Computed values

Formula & Symmetry & Method & Result \\
\hline
O$_6$Os$_2$Rb & Fd-3m & r2SCAN & V$_{zz}$ at the Rb nucleus -2.20 ×10²¹ V/m²; η of the EFG at Rb 0.93; Rb NQCC (absolute value) 7.11 MHz; highest ν$_{NQR}$(Rb) 4.03 MHz; V$_{zz}$ at the O nucleus 7.31 ×10²¹ V/m²; η of the EFG at O 0.33 \\
K6OBr2Cl2 & C2/m & r2SCAN+rVV10 & V$_{zz}$ at the O nucleus 1.32 ×10²¹ V/m²; η of the EFG at O 0.78; O NQCC (absolute value) 0.819 MHz; highest ν$_{NQR}$(O) 0.224 MHz; V$_{zz}$ at the Br nucleus -1.84 ×10²¹ V/m²; η of the EFG at Br 0.86 \\
BaOSZn & P3m1 & r2SCAN & V$_{zz}$ at the Ba nucleus 9.57 ×10²¹ V/m²; η of the EFG at Ba 0.00; Ba NQCC (absolute value) 54.6 MHz; highest ν$_{NQR}$(Ba) 27.3 MHz; V$_{zz}$ at the Zn nucleus -6.81 ×10²¹ V/m²; η of the EFG at Zn 0.00 \\
Ga$_6$V$_2$Zr$_3$ & Pmmn & r2SCAN & V$_{zz}$ at the V nucleus 4.45 ×10²¹ V/m²; η of the EFG at V 0.71; V NQCC (absolute value) 5.59 MHz; highest ν$_{NQR}$(V) 1.13 MHz \\
Rb2TlHgCl5 & Cmcm & r2SCAN+rVV10 & V$_{zz}$ at the Rb nucleus -2.97 ×10²¹ V/m²; η of the EFG at Rb 0.38; Rb NQCC (absolute value) 9.58 MHz; highest ν$_{NQR}$(Rb) 4.91 MHz; V$_{zz}$ at the Tl nucleus 7.25 ×10²¹ V/m²; η of the EFG at Tl 0.02 \\
BaSr2Pt9 & R-3m & r2SCAN & V$_{zz}$ at the Ba nucleus 14.2 ×10²¹ V/m²; η of the EFG at Ba 0.00; Ba NQCC (absolute value) 81.1 MHz; highest ν$_{NQR}$(Ba) 40.5 MHz; V$_{zz}$ at the Sr nucleus 0.90 ×10²¹ V/m²; η of the EFG at Sr 0.00 \\
CuMnP$_2$S$_6$ & C2 & r2SCAN+rVV10 & V$_{zz}$ at the Cu nucleus -7.98 ×10²¹ V/m²; η of the EFG at Cu 0.11; Cu NQCC (absolute value) 42.5 MHz; highest ν$_{NQR}$(Cu) 21.3 MHz; V$_{zz}$ at the Mn nucleus 1.96 ×10²¹ V/m²; η of the EFG at Mn 0.59 \\
NaMgIrH4 & P21/m & r2SCAN & V$_{zz}$ at the Na nucleus 1.64 ×10²¹ V/m²; η of the EFG at Na 0.91; Na NQCC (absolute value) 4.13 MHz; highest ν$_{NQR}$(Na) 2.33 MHz; V$_{zz}$ at the Mg nucleus 2.91 ×10²¹ V/m²; η of the EFG at Mg 0.65 \\
GeSSe & P2$_1$/c & r2SCAN+rVV10 & V$_{zz}$ at the Ge nucleus 2.17 ×10²¹ V/m²; η of the EFG at Ge 0.18; Ge NQCC (absolute value) 10.3 MHz; highest ν$_{NQR}$(Ge) 1.71 MHz; V$_{zz}$ at the Se nucleus -40.8 ×10²¹ V/m²; η of the EFG at Se 0.45 \\
In$_2$Se$_3$ & Imm2 & r2SCAN+rVV10 & V$_{zz}$ at the In nucleus -8.58 ×10²¹ V/m²; η of the EFG at In 0.05; In NQCC (absolute value) 160 MHz; highest ν$_{NQR}$(In) 26.7 MHz \\
AlSc$_3$Zn & Cmcm & r2SCAN & V$_{zz}$ at the Zn nucleus -0.95 ×10²¹ V/m²; η of the EFG at Zn 0.05; Zn NQCC (absolute value) 2.79 MHz; highest ν$_{NQR}$(Zn) 0.836 MHz; V$_{zz}$ at the Al nucleus -0.10 ×10²¹ V/m²; η of the EFG at Al 0.61 \\
BBrO$_3$Zn$_2$ & R-3c & r2SCAN & V$_{zz}$ at the Zn nucleus 4.11 ×10²¹ V/m²; η of the EFG at Zn 0.00; Zn NQCC (absolute value) 12.1 MHz; highest ν$_{NQR}$(Zn) 3.64 MHz; V$_{zz}$ at the B nucleus 2.54 ×10²¹ V/m²; η of the EFG at B 0.00 \\
HfIn$_3$Te$_8$Y$_3$ & R-3m & r2SCAN+rVV10 & V$_{zz}$ at the Y nucleus -1.12 ×10²¹ V/m²; η of the EFG at Y 0.23; V$_{zz}$ at the In nucleus -1.55 ×10²¹ V/m²; η of the EFG at In 0.36; In NQCC (absolute value) 29.0 MHz; highest ν$_{NQR}$(In) 4.78 MHz \\
Cu$_2$Pd$_8$Sn & C2/m & r2SCAN & V$_{zz}$ at the Cu nucleus -0.77 ×10²¹ V/m²; η of the EFG at Cu 0.28; Cu NQCC (absolute value) 4.07 MHz; highest ν$_{NQR}$(Cu) 2.06 MHz; V$_{zz}$ at the Sn nucleus 4.06 ×10²¹ V/m²; η of the EFG at Sn 0.72 \\
C16H10F4I2N6O2 & P-1 & r2SCAN+rVV10 & V$_{zz}$ at the O nucleus -13.8 ×10²¹ V/m²; η of the EFG at O 0.46; O NQCC (absolute value) 8.54 MHz; highest ν$_{NQR}$(O) 2.47 MHz; V$_{zz}$ at the I nucleus 129 ×10²¹ V/m²; η of the EFG at I 0.09 \\
MgHgI2 & R-3m & r2SCAN+rVV10 & V$_{zz}$ at the Mg nucleus -0.055 ×10²¹ V/m²; η of the EFG at Mg 0.00; Mg NQCC (absolute value) 0.264 MHz; highest ν$_{NQR}$(Mg) 0.079 MHz; V$_{zz}$ at the I nucleus -0.38 ×10²¹ V/m²; η of the EFG at I 0.00 \\